Simulation summary

crystal & system & method & remark & result \\
\hline
a free-standing (101) film of 5 cation layers cut from polar orthorhombic (Pca21) HfO2 & polar axis c, bare & r2SCAN+rVV10 & not checked against measurements; it may have no barrier to the lower form; only metastable; the k-mesh can miss a band edge & EA (bulk band edge, positive polar face) 0.92 eV \\
Pbcn Hf0.5Zr0.5O2 (100) slab in vacuum (6 cation layers) & indexed on a 4.9 × 5.7 × 5.2 Å cell, Hf and Zr in alternate planes, with 1 × (O replaced by 2 F) on each face per 30 Å² cell & one-shot HSE06 on r2SCAN+rVV10 orbitals and geometries & not checked against measurements; the k-mesh can miss a band edge & bulk-referenced electron affinity (average of the two surfaces) 3.04 eV \\